{"formula": "α-Al₂O₃(0001), hydroxylated, 15.3 bridging OH groups/nm²", "case": "reaction O-H* + Ir(acac)3 → O-Ir(acac)2* + Hacac (first ligand exchange), surface cell area 1.37 nm²", "xc": "RPBE//r2SCAN+rVV10", "remark": "not checked against measurements", "desorption energy of the gaseous product [eV]": -0.37}
{"formula": "(110) surface of NiAl with 4.3 terrace Cl per nm²", "case": "etch step *NiCl + *Cl → NiCl2(g) (the Ni is an adatom, and takes Cl from the terrace), surface unit cell of 0.92 nm²", "xc": "r2SCAN+rVV10", "remark": "not checked against measurements; the open-shell product is less sure; the product is barely a minimum", "product desorption energy [eV]": 2.63}